{"formula": "Rb2SiF6", "sg": "#225", "xc": "r²SCAN", "rms displacement along one axis at 0 K (Rb) [Å]": 0.053, "rms displacement along one axis at 0 K (Si) [Å]": 0.050, "rms displacement along one axis at 0 K (F) [Å]": 0.070}
{"formula": "Ge4TeSe3", "sg": "#160", "xc": "r2SCAN+rVV10", "percent change of axes for 1 percent of volume (a)": 0.06, "percent change of axes for 1 percent of volume (c)": 0.87}
{"formula": "NaGeO(AsO4)", "sg": "C2/c", "case": "at 600 K", "xc": "r²SCAN", "lattice thermal conductivity within one 100 nm grain (a) [W/(m K)]": 2.5, "lattice thermal conductivity within one 100 nm grain (b) [W/(m K)]": 2.4, "lattice thermal conductivity within one 100 nm grain (c) [W/(m K)]": 3.0}
{"formula": "HfTiS4", "sg": "#10", "xc": "r2SCAN+SOC", "remark": "The undoped crystal's own electrons and holes change the coefficient by 10 μV/K or more up to 10¹⁹ per cm³ at 600 K and up to 10¹⁹ at 900 K, and the second set's often at heavier doping and lower temperature too. Those values hang on the gap, and on giving electrons and holes the same relaxation time. r2SCAN usually makes a gap too narrow. HSE06 gives these bands a gap of 1.08 eV", "undoped conductivity over relaxation time (300 K) [×10¹⁸ per Ω m s]": 0.00012, "undoped conductivity over relaxation time (600 K) [×10¹⁸ per Ω m s]": 0.071, "undoped conductivity over relaxation time (900 K) [×10¹⁸ per Ω m s]": 0.77}
{"formula": "Y3AlS6", "sg": "Cmc21", "xc": "r²SCAN", "remark": "signs depend on the cell's orientation", "piezoelectric strain coefficient (d15) [pC/N]": 2.7, "piezoelectric strain coefficient (d24) [pC/N]": -0.1, "piezoelectric strain coefficient (d31) [pC/N]": -0.4, "piezoelectric strain coefficient (d32) [pC/N]": -2.0, "piezoelectric strain coefficient (d33) [pC/N]": 1.0}
{"formula": "PtBe5", "sg": "F-43m", "case": "electrons", "xc": "r2SCAN+SOC", "remark": "The undoped crystal's own electrons and holes change the coefficient by 10 μV/K or more up to 10¹⁹ per cm³ at 300 K, up to 10²⁰ at 600 K and up to 10²¹ at 900 K, and the second set's often at heavier doping and lower temperature too. Those values, of which some even have their sign reversed, hang on the gap, and on giving electrons and holes the same relaxation time. HSE06 gives these bands a gap of 0.31 eV", "Seebeck coefficient at 900 K (doping 1e+18 per cm³) [μV/K]": 79, "Seebeck coefficient at 900 K (doping 1e+19 per cm³) [μV/K]": 73, "Seebeck coefficient at 900 K (doping 1e+20 per cm³) [μV/K]": 14, "Seebeck coefficient at 900 K (doping 1e+21 per cm³) [μV/K]": -151}
{"formula": "BiInSe3", "sg": "#160", "case": "holes in the valence band", "xc": "r2SCAN+SOC", "remark": "The undoped crystal's own electrons and holes change the coefficient by 10 μV/K or more up to 10¹⁸ per cm³ at 600 K and up to 10¹⁹ at 900 K, and the second set's often at heavier doping and lower temperature too. Those values hang on the gap, and on giving electrons and holes the same relaxation time. r2SCAN usually makes a gap too narrow. HSE06 gives these bands a gap of 0.64 eV", "Seebeck coefficient at 900 K (doping 1e+18 per cm³) [μV/K]": 77, "Seebeck coefficient at 900 K (doping 1e+19 per cm³) [μV/K]": 365, "Seebeck coefficient at 900 K (doping 1e+20 per cm³) [μV/K]": 235, "Seebeck coefficient at 900 K (doping 1e+21 per cm³) [μV/K]": 126}
{"formula": "La6CrGe2S14", "sg": "P1", "case": "at 300 K", "xc": "r²SCAN", "lattice thermal conductivity (a) [W/(m K)]": 1.6, "lattice thermal conductivity (b) [W/(m K)]": 1.4, "lattice thermal conductivity (c) [W/(m K)]": 1.4}
{"formula": "TiP2O6F2", "sg": "P-3m1", "xc": "r2SCAN+rVV10", "percent change of axes for 1 percent of volume (a)": 0.02, "percent change of axes for 1 percent of volume (c)": 0.96}
{"formula": "LaNb3O9", "sg": "#11", "xc": "r²SCAN", "percent change of axes for 1 percent of volume (a)": 0.27, "percent change of axes for 1 percent of volume (b)": 0.29, "percent change of axes for 1 percent of volume (c)": 0.44}
{"formula": "MgCdS2", "sg": "#8", "xc": "r²SCAN", "volume [Å³ per atom]": 24.0}
{"formula": "Mn3In2Sb3O14", "sg": "#12", "xc": "HSE", "electronic permittivity": 4.17, "refractive index": 2.04, "birefringence": 0.071, "reflectance below the gap": 0.117, "electronic polarisability [Å³ per formula unit]": 31.8}
{"formula": "TmCuAs2", "sg": "#129", "xc": "r²SCAN", "superconducting temperature at other mu star without 4f moments (0.10) [K]": 0.95, "superconducting temperature at other mu star without 4f moments (0.16) [K]": 0.20}
{"formula": "BaAuSeF", "sg": "#67", "xc": "r²SCAN", "band gap's slope at 300 K [meV/K]": -0.22, "band gap's zero point shift [meV]": -104, "band gap's shift at 300 K [meV]": -145, "band gap's change from 0 to 300 K [meV]": -41, "mean electronic permittivity": 5.30}
{"formula": "MgMnHfSe4", "sg": "#74", "case": "at 300 K", "xc": "r²SCAN", "lattice thermal conductivity within one 100 nm grain (a) [W/(m K)]": 1.2, "lattice thermal conductivity within one 100 nm grain (b) [W/(m K)]": 1.8, "lattice thermal conductivity within one 100 nm grain (c) [W/(m K)]": 1.1}
{"formula": "8H-SiC", "xc": "r²SCAN", "mean on site force constant (Si) [N/m]": 421, "mean on site force constant (C) [N/m]": 406}